| Crystal | Method | Valence band step from the substrate to the film [eV] | Conduction band step from the substrate to the film [eV] |
|---|---|---|---|
| Ia-3 La2O3(110) on F-43m GaP(110) | r2SCAN+rVV10 with HSE06 band edges | -2.54 | 0.158 |
| monoclinic Ga₂O₃ (100) covered by tetragonal BaO₂ (001) | r2SCAN+rVV10 with HSE06 band edges | 1.91 | 1.60 |
| Fm-3m PbTe(111) on P212121 BaSiO3(001) | r2SCAN+rVV10 with HSE06 band edges | 2.87 | -3.21 |
| R-3m Ba3P2O8(0001) on Fd-3m Si(110) | r2SCAN+rVV10 with HSE06 band edges | -0.585 | 5.36 |
| 4H SiC (112̄0) covered by orthorhombic MgTi₂O₅ (110) | r2SCAN+rVV10 with HSE06 band edges | -2.64 | -1.33 |
| hexagonal MoSe₂ (0001) covered by tetragonal OsAl₂ (101) | r2SCAN+rVV10 with HSE06 band edges | 0.842 | 0.474 |
| P-3m1 SnSe2(0001) on P-3m1 Ba5Ta4O15(0001) | r2SCAN+rVV10 with HSE06 band edges | -0.192 | -3.27 |
| cubic InP (110) covered by rhombohedral NaHF₂ (011̄2) | r2SCAN+rVV10 with HSE06 band edges | -5.67 | 2.36 |
| I4/mcm TlSe(100) on P-62m CaAgP(10-10) | r2SCAN+rVV10 with HSE06 band edges | -0.691 | -0.310 |
| trigonal CaMg₂N₂ (101̄1) covered by monoclinic Ta₂O₅ (110) | r2SCAN+rVV10 with HSE06 band edges | -2.76 | -1.38 |
| Fdd2 Au2O3(010) on Pnma YAlO3(100), fit 2 | r2SCAN+rVV10 with HSE06 band edges | 0.844 | -4.01 |
| orthorhombic YCuS₂ (101) covered by cubic ZnS (100), coincidence cell 2 | r2SCAN+rVV10 with HSE06 band edges | -0.209 | 0.543 |